Computed values

HSE06 gives monoclinic Li$_{7}$Si$_{2}$O$_{6}$(AsO$_{4}$) in #5 a theoretical smallest valence-to-conduction band separation at the same k-point of 6.88 eV. r2SCAN predicts that orthorhombic LaCoRu$_{2}$B$_{2}$ in #65 has a net magnetization of 0.00 μ_B/atom. r2SCAN predicts that triclinic Si$_{6}$P$_{3}$H$_{11}$ in #1 has a volume per atom of 17.8 Å^3/atom. r2SCAN predicts that tetragonal HfOs$_{2}$IrB in #123 has a net magnetization of 0.00 μ_B/atom. PBE predicts that rhombohedral Be$_{2}$(BO$_{3}$)Br in #155 has a volume per atom of 13.7 Å^3/atom. r2SCAN gives tetragonal La$_{3}$Au$_{4}$Si$_{4}$ in #115 a crystal density of 9.19 g/cm^3, a decomposition energy (negative if stable) of 7 meV atom⁻¹, an atomization energy per atom of 4.85 eV/atom and a N(E$_{F}$) of 0.40 per eV per atom. r2SCAN+U gives triclinic AgCo(SO$_{4}$)$_{2}$ in #2 an enthalpy of formation of -1.33 eV/atom. r2SCAN+U gives tetragonal Co$_{2}$O(PO$_{4}$) in #91 a theoretical bandgap energy of 1.09 eV. r2SCAN predicts that hexagonal Mn$_{4}$FeSb$_{4}$ in #194 has a crystal density of 7.21 g/cm^3, a decomposition energy (negative if stable) of 83 meV atom⁻¹, an atomization energy per atom of 3.21 eV/atom and a N(E$_{F}$) of 0.44 per eV per atom. BEEF-vdW against the same mixture gives hexagonal Ta$_{3}$Tc$_{3}$BP$_{2}$ in #189 (compare: mixture) a formation energy from competing phases (BEEF-vdW) of 22 meV atom⁻¹. r2SCAN predicts that Eu2CCl2 in P-3m1 has a volume per atom of 25.3 Å^3/atom. r2SCAN+rVV10 gives rhombohedral Ba$_{2}$NCl in #166 a crystal density of 4.93 g/cm^3, a decomposition energy (negative if stable) of -54 meV atom⁻¹ and an atomization energy per atom of 4.30 eV/atom. HSE06+D3 predicts that orthorhombic Pt$_{6}$S$_{5}$Br$_{2}$ in #38 has a volume per atom of 19.9 Å^3/atom. PBEsol predicts that tetragonal Li$_{2}$CaHfO$_{4}$ in #119 has a net magnetization of 0.00 μ_B/atom. r2SCAN predicts that monoclinic CoNiPd$_{2}$Sn$_{4}$ in #10 has a modulus of rigidity (G) of 40 GPa and an E of 108 GPa. r2SCAN gives rhombohedral Y$_{4}$MgO$_{4}$S$_{3}$ in #166 a volume per atom of 16.7 Å^3/atom.